DFT results

- Ge<sub>2</sub>Pt<sub>5</sub> (C2/c, monoclinic): r2SCAN meta-GGA average volume per atom 16.2 A^3/atom